Computed values

We ran GGA-PBEsol on the (100) surface of Hg3SSe2 [Cmc21] (6.4 Å film) and found that its valence band maximum below the vacuum level is 5.6 eV.
When ordered GaP0.5As0.5 (11-20) [R-3m] (d_slab = 9.8 Å) is calculated with r²SCAN, the valence band maximum below the vacuum level is 5.1 eV.
When a Pb-on-In substitution in a sheet of InGaSeTe (substitution level 1/9) is calculated with HISS (remark: doubtful), the valence band maximum below the vacuum level is 4.6 eV.
When the (100) surface of SrAg4 [I4/mmm] (4.3 Å film) is calculated with HSE, the valence band maximum below the vacuum level is 3.9 eV.
When a (11-20)-oriented slab of Rb4BeP2 (about 9 Å thick, orientation given in the ordered crystal's axes, with magnesium in place of the outermost beryllium) is calculated with r²SCAN, the valence band maximum below the vacuum level is 2.8 eV.
We ran r²SCAN on SrCoAsO6 (11-20) [P312] (d_slab = 7.3 Å) and found that its valence band maximum below the vacuum level is 7.1 eV.
We ran r²SCAN on the (110) surface of HgGeSe [Pmn21] (9.9 Å film) and found that its valence band maximum below the vacuum level is 4.8 eV.
When VMoF6 (10-10) [R-3] (d_slab = 4.5 Å) is calculated with LDA+U, the valence band maximum below the vacuum level is 5.8 eV.
We ran HSE on the (110) surface of SrV3O8 [C2/m] (14.0 Å film) and found that its valence band maximum below the vacuum level is 6.5 eV.
When Ba2Sn3O8 (110) [C2/m] (d_slab = 17.1 Å) is calculated with r²SCAN, the valence band maximum below the vacuum level is 5.1 eV.
When CaV2O6 (001) [C2/c] (d_slab = 11.1 Å) is calculated with WC, the valence band maximum below the vacuum level is 6.7 eV.
We ran r²SCAN on Rb2CdZn2O4 (110) [C2/m] (d_slab = 13.1 Å) and found that its valence band maximum below the vacuum level is 4.1 eV.
When Rb2PdH2 (001) [I4/mmm] (d_slab = 12.7 Å) is calculated with r2SCAN+rVV10+SOC, the valence band maximum below the vacuum level is 1.9 eV.
When CsAlSe2 (001) [C2/c] (d_slab = 16.6 Å) is calculated with r²SCAN, the valence band maximum below the vacuum level is 5.3 eV.
We ran r²SCAN on In4HgSe3 (010) [Pmn21] (d_slab = 8.0 Å) and found that its valence band maximum below the vacuum level is 4.2 eV.
We ran LDA on tetragonal BaWO4 (001) (d_slab = 12.5 Å) and found that its valence band maximum below the vacuum level is 7.2 eV.
We ran TM on the (110) surface of AcOH [F-43m] (8.3 Å film) and found that its valence band maximum below the vacuum level is 4.2 eV.
When the (001) surface of TiMnO4 [P2/c] (7.3 Å film) is calculated with HISS (remark: not the ground state), the valence band maximum below the vacuum level is 8.5 eV.
When a nanosheet of CaPb2Br6 is calculated with HISS, the valence band maximum below the vacuum level is 8.0 eV.
When a sheet of TiSnPtS6 [R3] (4 layers) is calculated with HSEsol (remark: doubtful: the cells may differ in a second way, such as a distortion that only some of them made, so their differences needn't come from the stated change), the valence band maximum below the vacuum level is 6.9 eV.
We ran HSE on wolframite-type GaTaO4 (001) (d_slab = 12.4 Å) and found that its valence band maximum below the vacuum level is 7.9 eV.
We ran r²SCAN on matlockite-type BaFI (100) [P4/nmm] (d_slab = 4.6 Å) and found that its valence band maximum below the vacuum level is 6.7 eV.
When the (001) surface of Ca3TaN3 [Cmcm] (10.2 Å film) is calculated with HSE, the valence band maximum below the vacuum level is 3.4 eV.
We ran r²SCAN on a Sb-on-Hf substitution in a sheet of HfZr2S6 (substitution level 1/4) and found that its valence band maximum below the vacuum level is 6.3 eV.
We ran HSE on Rb2CuAuCl2Br4 (100) [I4/mmm] (d_slab = 7.4 Å) and found that its valence band maximum below the vacuum level is 6.7 eV.
We ran HSE03 on orthorhombic CaZrO3 (001) (d_slab = 5.6 Å) and found that its valence band maximum below the vacuum level is 6.4 eV.
When Tl5BiSe4 (110) [C2/m] (d_slab = 8.3 Å) is calculated with GGA-PBEsol, the valence band maximum below the vacuum level is 4.6 eV.
When the (110) surface of In2AsSb [Pmc21] (7.7 Å film) is calculated with HSE, the valence band maximum below the vacuum level is 5.1 eV.
When KAg3Te2 (100) [C2/m] (d_slab = 15.7 Å) is calculated with HSE, the valence band maximum below the vacuum level is 4.3 eV.
When the (010) surface of Si3Ge2Sn [Cm] (4.0 Å film, hydrogen-capped) is calculated with vdW-DF2, the valence band maximum below the vacuum level is 5.3 eV.
When the (11-20) surface of Cd3Zn2S2Se3 [R3m] (6.1 Å film) is calculated with r²SCAN, the valence band maximum below the vacuum level is 6.0 eV.
When SrPb2Te3 (11-20) [P-3m1] (d_slab = 4.6 Å) is calculated with HLE16, the valence band maximum below the vacuum level is 5.9 eV.